Computed values

PET-OMAD-S (machine-learned potential) run on InGa5BAs7 (R3m) finished: E_form = -0.14 eV per atom
r2SCAN run on Cu2CrS4 (I-42m) (remark: doubtful: it includes the strain energy of another functional's geometry) finished: E_form = -0.47 eV per atom
HSE06 run on GaVO4 (I-4) finished: E_form = -2.27 eV per atom
HSE06 run on D022 Ni3W finished: E_form = 0.08 eV per atom
PET-OMAD-S (machine-learned potential) run on Ga4BNP4 (Cm, no. 8) finished: E_form = -0.30 eV per atom
PBEsol run on AlMoW2 (Ama2, no. 40) finished: E_form = -0.13 eV per atom
r2SCAN run on Fe2Y2BC (Imma, no. 74) finished: E_form = -0.21 eV per atom
PBEsol run on Cd4Hg2S4TeSe (P1) (remark: doubtful: it relaxed to a cell whose proportions differ from the given one's by over 8%) finished: E_form = -0.44 eV per atom
PBEsol run on SnGaSr2 (Amm2, no. 38) finished: E_form = -0.60 eV per atom
HSE06 run on K5NCl2 (R-3m) (remark: doubtful: it includes the strain energy of another functional's geometry) finished: E_form = -0.70 eV per atom
r²SCAN+D3(BJ) run on AsSeBr (P2_1/m, no. 11) finished: E_form = -0.38 eV per atom
WC run on BiRbTe2 (R-3m, no. 166) finished: E_form = -0.59 eV per atom